compound  symmetry  system  theory  change in volume [%]
Hg2Cd4S3Se3  P3m1, no. 156  under an applied pressure of 3 GPa  HSE06  -4.792
MgZn5S4Se2  P3m1, no. 156  under an applied pressure of 2 GPa  HSE06  -2.667
beta-AgBiSe2  -  under an applied pressure of 3 GPa  HSE06  -4.543
Sn2Pt3S5Se5  P3m1, no. 156  under an applied pressure of 4 GPa  r2SCAN+D3(BJ)  -9.154
BaAl2NbO6  I-42m  at 6 GPa  r2SCAN  -2.867
CdS  R3m, no. 160  under an applied pressure of 4.5 GPa  HSE06  -6.346
Cr3S4  R-3  at 8 GPa  r2SCAN  -7.888
Ga3Se2S  P3m1, no. 156  under an applied pressure of 2 GPa  HSE06+D3  -7.229